Compound	Symmetry	Theory	Remark	ΔH_f [eV/atom]
CuPdRhZr	Pmmm	HSE06 hybrid DFT	-	-0.78
InCu₅Ge	P4/mmm	DFT-LDA	doubtful: it includes the strain energy of another functional's geometry	0.08
GaHf₂C	R3̄m	PET-MAD-S 1.6 (machine-learned potential)	-	-0.85
VTa₂C	P6₃/mmc	r²SCAN+D3(BJ)	-	-0.26
CaPdAlSi2	I-4m2	r2SCAN meta-GGA	-	-0.66
ZrTiAg2Si4	P4mm	r²SCAN+SOC	-	-0.27
Pb₂SnSiO₈	C2/m	DFT-LDA	-	-1.75
MnSr₂O₃	Immm	rMS-RPBEl	doubtful: it includes the strain energy of another functional's geometry	-2.27
ZrAgSe₂	P3̄m1	DFT (PBEsol)	-	-0.87
Ga₂AlInP₄	Amm2	PET-OMAD-S (machine-learned potential)	-	-0.37
CoRh₇	Fm3̄m	SCAN+rVV10	not the ground state	0.01
AlRuTi₄N₂	P6̄m2	TM	doubtful: it includes the strain energy of another functional's geometry	-1.17
RhMo₇	P4/mmm	LAK	doubtful: it includes the strain energy of another functional's geometry	0.11
Ca4PCl5	C2/m	HSE06 hybrid DFT	-	-2.28
WMo₃O₁₂	Pm	HSE06 hybrid DFT	-	-1.94
NaBaAgSnTe2S2	C2	r2SCAN meta-GGA	-	-1.00
Hg₄CdTe₅	Imm2	PET-OMat-S (machine-learned potential)	-	-0.22
YLiSe₂	P3m1	PET-MAD-S 1.6 (machine-learned potential)	-	-1.95
Ge₃Pb₅	R3m	HSE06 hybrid DFT	-	0.31
Mg2CdZnSe4	P-4m2	HSE06 hybrid DFT	doubtful: it includes the strain energy of another functional's geometry	-1.11
AuSr₂P	R3m	r2SCAN meta-GGA	-	-1.01
GaAl₃TeSe₂S	Pm	rVV10	-	-0.67
Au₂YAs₂	P3̄m1	LAK	-	-0.55
GaInPAs	R3m	r2SCAN meta-GGA	-	-0.39
AlRuZr	Cmcm	MACE-MPA-0 (machine-learned potential)	-	-0.62
LiLa2AuO2Se2	P-4m2	DFT-LDA	-	-2.37
Ga₅IrZr₃	P6̄2m	MS-PBEl	-	-0.74
SnTiMg₂O₆	R3	DFT (PBEsol)	-	-2.57
SnIn₄O₈	C2/m	PBEsol+D3(BJ)	doubtful: it includes the strain energy of another functional's geometry	-1.65
HfSe₂I₂	C2/m	r²SCAN+D3(BJ)	-	-1.12
MoZrCN	P31m	r2SCAN meta-GGA	-	-0.62
Rb2KNa3F6	C2	DFT (PBEsol)	-	-2.64